DFT results

[r2SCAN] NaBaPtH3 in P63/mmc: formation energy = -0.6 eV per atom